Computed values

| formula | system | theory | remark | result |
|---|---|---|---|---|
| freestanding (101)-oriented tetragonal ZrO2 (P42/nmc) thin film with a thickness of 6 cation layers | indexed on a 3.6 × 3.6 × 5.2 Å cell, bare, doped with 1 Ti for Zr per 45 Å² cell, dopants in the outermost cation layer | one-shot HSE06 on r2SCAN+rVV10 orbitals and geometries | the same calculation in r2SCAN+rVV10 missed its lab check | segregation energy from the film's middle (negative if favorable) -0.132 eV per Ti |
| anatase TiO2 with 1 Mg for Ti and 2 F for O in 8 formula units | lowest arrangement found, stress-free, space group Cm | r2SCAN+rVV10 | not checked against measurements | share of O in the valence band edge 0.97; share of Ti in the conduction band edge 0.98 |
| Ga2O3 in the amorphous phase | Ga atom (neighbours O at 1.90, 1.94, 1.95, 1.97 and 1.98 Å; nearest metal Ga at 2.76 Å; 4.47 Å from the defect) at an O vacancy (charge +1; the missing O was bonded to 3 Ga; nearest metals Ga at 1.9 Å, Ga at 2.3 Å, Ga at 2.9 Å, Ga at 3.2 Å and Ga at 3.5 Å) | LAK on r2SCAN geometries | not checked against measurements; a learned potential made the glass; the isotropic part lacks core polarization; this form is never the stable one in HSE06 | isotropic ⁶⁹Ga hyperfine coupling 17.5 MHz; principal ⁶⁹Ga hyperfine value (smallest in size) 17.0 MHz; principal ⁶⁹Ga hyperfine value (middle in size) 17.4 MHz; principal ⁶⁹Ga hyperfine value (largest in size) 18.3 MHz |
| Sc(C2H4)I2 on the Al/Sc-terminated (111) surface of Al3Sc | - | rev-vdW-DF2 | - | Sc-C bond length within the adsorbate 2.36 Å; longest C-H bond length within the adsorbate 1.12 Å; C-C bond length within the adsorbate 1.53 Å; longest Sc-I bond length within the adsorbate 2.87 Å |
| two-atom system of uncharged Be and W in free space | lowest-energy spin-unrestricted solution found | scalar-relativistic r2SCAN | - | net number of unpaired spins (1.3 Å apart) 2; net number of unpaired spins (1.4 Å apart) 2; net number of unpaired spins (1.5 Å apart) 2; net number of unpaired spins (1.6 Å apart) 2; net number of unpaired spins (1.8 Å apart) 6; net number of unpaired spins (2 Å apart) 6 |
| clean copper (111) versus OH-terminated amorphous HfO2 (6.7 OH/nm²) | initial uptake of (cyclopentadienyl)trimethoxohafnium with no inhibitor, under 10 Pa of precursor | transition-state theory on rev-vdW-DF2//r2SCAN+rVV10 (no better than guessing on published processes) | this method missed its lab check on sticking probabilities; first steps on ideal surfaces, not a film's selectivity; one patch of a glass that a learned potential made; the limits are for a further step that takes 1 s or no time; this approach missed its lab check on selectivity; uptake on HfO2 may be too high | lower limit of log10 of the uptake rate on Cu(111) over that on HfO2 (150 °C) -7.9; lower limit of log10 of the uptake rate on Cu(111) over that on HfO2 (250 °C) -10.0; lower limit of log10 of the uptake rate on Cu(111) over that on HfO2 (350 °C) -11.2; upper limit of log10 of the uptake rate on Cu(111) over that on HfO2 (150 °C) -6.7; upper limit of log10 of the uptake rate on Cu(111) over that on HfO2 (250 °C) -7.0; upper limit of log10 of the uptake rate on Cu(111) over that on HfO2 (350 °C) -7.0 |
| AlN | C_Al, charge -1, atom: Al with 4 N at 1.88 to 1.96 Å and 1 C at 2.21 Å, 2.2 Å from the defect | PBEsol ΔSCF on r2SCAN geometries | such values missed their lab check, which had only other elements | core-level Al 2p binding-energy shift (relative to the perfect crystal) -0.66 eV |
| otherwise bare Si(001)-2×1 surface with a full top layer of Sb atoms | reaction Te (adatom) + Sb (top layer) → Te (top layer) + Sb (adatom) (incorporation of an adatom), lateral cell area of 2.36 nm² | r2SCAN+rVV10 | not checked against measurements | incorporation energy (negative if favourable) 0.72 eV |